First-principles data

Within rev-vdW-DF2, the reaction Mo((CH3)3CN)2(NH3)* → Mo((CH3)3CNH)((CH3)3CN)(NH2)* on Mo/N-terminated β-Mo2N(001) is found to have a N-H bond length in the transition state (breaking bond) of 1.31 angstrom, a N···H distance in the TS geometry (bond making) of 1.32 angstrom, a modulus of the imaginary harmonic frequency of the transition structure on a rigid slab of 1476 cm-1, a net adsorbate charge at the transition state from Bader analysis of -0.77 e and a change in forward activation energy on including zero-point energy of -0.14 eV.
CH₃CH(CH₃)NH₂(ads) → CH₃CH(CH₃)NH(ads) + H(ads) on Al/Cu-terminated η2-CuAl(001) in the b < c < a axis setting was studied in rev-vdW-DF2, where its N-H bond length in the transition state (breaking bond) equals 1.60 angstrom, its modulus of the imaginary harmonic frequency of the transition structure on a rigid slab equals 1072 cm-1, its net adsorbate charge at the transition state from Bader analysis equals -0.93 e and its change in forward activation energy on including zero-point energy equals -0.23 eV.
Within rev-vdW-DF2, the CH₂NH* → CH₂N* + H* step on the (101) face of Al/Cu-terminated θ-CuAl₂ is found to have a N-H bond length in the transition state (breaking bond) of 1.55 angstrom, a modulus of the imaginary harmonic frequency of the transition structure on a rigid slab of 1103 cm-1, a net adsorbate charge at the transition state from Bader analysis of -2.14 e and a change in forward activation energy on including zero-point energy of -0.22 eV.
the reaction Hf(NH2)CpCl2* → HfCp(NH)Cl2* + H* on Hf/N-terminated HfN(100) was studied in rev-vdW-DF2 (remark: the barrier may be too low, as DFT didn't follow the whole path), where its N-H bond length in the transition state (breaking bond) equals 1.36 angstrom, its modulus of the imaginary harmonic frequency of the transition structure on a rigid slab equals 1385 cm-1, its net adsorbate charge at the transition state from Bader analysis equals -1.09 e and its change in forward activation energy on including zero-point energy equals -0.15 eV.
NH₃* + Br* -> NH₂* + HBr* on Si/Ti-terminated C54 TiSi₂ (131) (lattice parameters a < b < c) was studied in rev-vdW-DF2, where its N-H bond length in the transition state (breaking bond) equals 1.98 angstrom, its H···Br distance in the TS geometry (bond making) equals 1.49 angstrom, its modulus of the imaginary harmonic frequency of the transition structure on a rigid slab equals 172 cm-1, its net adsorbate charge at the transition state from Bader analysis equals -0.74 e and its change in forward activation energy on including zero-point energy equals -0.15 eV.